Calculated properties

amorphous Ga-Zn oxide (Ga:Zn = 1:2), Ga atom (with a share of the trapped electrons; neighbours O at 1.92, 1.92 and 1.98 Å; nearest metal Zn at 2.62 Å; 3.78 Å from the defect) at an O vacancy holding one H (charge -1; as H on metal; the missing O was bonded to 4 Zn; nearest metals Zn at 1.7 Å, Zn at 2.0 Å, Zn at 2.3 Å, Zn at 2.7 Å and Zn at 3.3 Å) / LAK ΔSCF on r²SCAN geometries (remark: not checked against measurements; a learned potential made the glass; it may ionize in a larger cell; metals trap two of the electrons, and in HSE06 such forms are almost never as stable as charge +1; includes a lasting rearrangement of the glass; without the cell's charged background, about 0.2 eV higher per unit of positive charge) / core-level Ga 2p binding-energy shift (relative to its element's mean in the defect-free film) -1.14 eV
pseudomorphic Al0.25Ga0.75N on GaN(0001), Ga atom (bonded to 1 H at 1.83 Å and 4 N at 1.97 to 2.03 Å; bonded to the added H; 3.5 Å into the GaN from the interface at the Ga face (0001) of GaN) at interstitial H (charge -1; 2.9 Å into the GaN from the interface at the Ga face (0001) of GaN) in a stack / r²SCAN ΔSCF on HSE06 geometries (remark: atoms' shifts narrowly missed their lab check; one small model of the interface; the alloy is an ordered stand-in) / core-level Ga 2p binding-energy shift (relative to the mean line inside the GaN without the defect) -0.67 eV
a-InGaZnO₄ (low density, 5.24 g/cc), metal with a share of the trapped electrons at interstitial H (charge -1; with two electrons trapped on metals) / HSE06 ΔSCF on r²SCAN geometries (remark: not checked against measurements; a learned potential made the glass; without the cell's charged background, about 0.2 eV higher per unit of positive charge; most sites include a lasting rearrangement of the glass; most sites are probably less stable than at charge +1) / core-level Ga 2p binding-energy shift (relative to its element's mean in the defect-free film, mean over 11 sites where that is Ga) -0.40 eV / core-level Ga 2p binding-energy shift (relative to its element's mean in the defect-free film, lowest of 11 sites where that is Ga) -0.77 eV / core-level Ga 2p binding-energy shift (relative to its element's mean in the defect-free film, highest of 11 sites where that is Ga) -0.16 eV
amorphous InGaZnO_x (In/Ga/Zn molar ratio 1/3/6), Ga atom (with a share of the trapped electrons; neighbours O at 1.88, 1.90 and 1.94 Å; nearest metal Zn at 2.53 Å; 1.61 Å from the defect) at an O vacancy (charge 0; the missing O was bonded to 1 Ga and 3 Zn; nearest metals Ga at 1.6 Å, Zn at 1.6 Å, Zn at 2.1 Å, Zn at 2.4 Å and Ga at 3.4 Å) / HSE06 ΔSCF on r²SCAN geometries (remark: not checked against measurements; a learned potential made the glass) / core-level Ga 2p binding-energy shift (relative to its element's mean in the defect-free film) -0.63 eV
indium gallium oxide (amorphous, 2 In per 1 Ga), Ga atom (neighbours O at 1.82, 1.82, 1.85 and 1.95 Å; nearest metal In at 3.04 Å; 3.04 Å from the defect) at interstitial H (charge +1; as a hydroxyl; nearest metals In at 2.5 Å, In at 2.5 Å, In at 2.6 Å, In at 2.9 Å and Ga at 3.0 Å) / r²SCAN ΔSCF (remark: not checked against measurements; a learned potential made the glass; without the cell's charged background, about 0.2 eV higher per unit of positive charge) / core-level Ga 2p binding-energy shift (relative to its element's mean in the defect-free film) -0.30 eV
Al2SiO5 on GaN(0001), Ga atom (bonded to 3 N at 1.91 to 1.94 Å and 1 Cl at 2.19 Å; bonded to the added Cl; 1.1 Å into the GaN from the interface at the Ga face (0001) of GaN) at a Ga dangling bond (backed by three N) with added Cl (charge 0; 0.1 Å into the GaN from the interface at the Ga face (0001) of GaN) in a stack / HSE06 ΔSCF (remark: atoms' shifts narrowly missed their lab check; one small model of the interface; includes a wider rearrangement of the stack) / core-level Ga 2p binding-energy shift (relative to the mean line inside the GaN without the defect) 0.53 eV
amorphous InGaZnO_x (In/Ga/Zn molar ratio 2/3/1), Ga atom (neighbours O at 1.82, 1.85, 1.88 and 1.88 Å; nearest metal Ga at 3.06 Å; 2.41 Å from the defect) at interstitial H (charge +1; as a hydroxyl; nearest metals Ga at 2.4 Å, Ga at 2.6 Å, In at 2.7 Å, Ga at 2.8 Å and Ga at 3.0 Å) / LAK ΔSCF on r²SCAN geometries (remark: not checked against measurements; a learned potential made the glass; without the cell's charged background, about 0.2 eV higher per unit of positive charge) / core-level Ga 2p binding-energy shift (relative to its element's mean in the defect-free film) 0.40 eV
indium gallium oxide (amorphous, 1 In per 2 Ga), Ga atom (neighbours O at 1.86, 1.88 and 1.94 Å; H at 1.54 Å; nearest metal Ga at 3.12 Å; 1.54 Å from the defect) at interstitial H (charge -1; as H on metal; nearest metals Ga at 1.5 Å, Ga at 2.5 Å, Ga at 3.0 Å, Ga at 3.1 Å and Ga at 3.3 Å) / r²SCAN ΔSCF (remark: not checked against measurements; a learned potential made the glass; usually not the lowest form at this charge; without the cell's charged background, about 0.2 eV higher per unit of positive charge) / core-level Ga 2p binding-energy shift (relative to its element's mean in the defect-free film) -0.33 eV
monoclinic ZrO₂, nearest-neighbor Fᵢ–Ga_{Zr} pair, charge -2, on the O site with 3 Zr at 2.05 to 2.16 Å, atom: Ga with 5 O at 1.91 to 2.30 Å, part of the defect / PBEsol ΔSCF on r²SCAN geometries (remark: such values missed their lab check, which had only other elements) / core-level Ga 2p binding-energy shift (relative to Ga on Zr's site at charge -1) 0.05 eV
amorphous Ga-Zn oxide (Ga:Zn = 2:1), Ga atom (neighbours O at 1.86, 1.87, 1.89 and 2.18 Å; H at 1.72 Å; nearest metal Ga at 2.87 Å; 1.72 Å from the defect) at an O vacancy holding one H (charge -1; as H on metal; the missing O was bonded to 2 Ga and 1 Zn; nearest metals Ga at 1.8 Å, Ga at 1.9 Å, Ga at 3.1 Å, Ga at 3.1 Å and Zn at 3.3 Å) / LAK ΔSCF on r²SCAN geometries (remark: not checked against measurements; a learned potential made the glass; metals trap two of the electrons; without the cell's charged background, about 0.2 eV higher per unit of positive charge) / core-level Ga 2p binding-energy shift (relative to its element's mean in the defect-free film) 0.53 eV
Si3N4 on the polar faces of Al0.25Ga0.75N, Ga atom (bonded to 3 N at 1.95 to 2.02 Å; 1.8 Å from the defect's centre; 4.0 Å into the Al0.25Ga0.75N from the interface at the N face (000-1) of Al0.25Ga0.75N) at an N vacancy (charge -1; 3.3 Å into the Al0.25Ga0.75N from the interface at the N face (000-1) of Al0.25Ga0.75N) in a stack / PBEsol ΔSCF on HSE06 geometries (remark: atoms' shifts narrowly missed their lab check; one small model of the interface) / core-level Ga 2p binding-energy shift (relative to the mean line inside the Al0.25Ga0.75N without the defect) -0.38 eV / initial-state part of the Ga 2p shift (relative to the mean line inside the Al0.25Ga0.75N without the defect) 0.06 eV / final-state (screening) part of the Ga 2p shift (relative to the mean line inside the Al0.25Ga0.75N without the defect) -0.44 eV
gallium zinc oxide (amorphous, 1 Ga per 1 Zn), Ga atom (neighbours O at 1.81, 1.87 and 1.87 Å; H at 1.59 Å; nearest metal Zn at 2.93 Å; 1.59 Å from the defect) at an O vacancy holding one H (charge -1; as H on metal; the missing O was bonded to 2 Ga and 1 Zn; nearest metals Ga at 1.8 Å, Ga at 1.8 Å, Zn at 2.4 Å, Zn at 3.0 Å and Zn at 3.3 Å) / LAK ΔSCF on r²SCAN geometries (remark: not checked against measurements; a learned potential made the glass; metals trap two of the electrons; without the cell's charged background, about 0.2 eV higher per unit of positive charge) / core-level Ga 2p binding-energy shift (relative to its element's mean in the defect-free film) -0.59 eV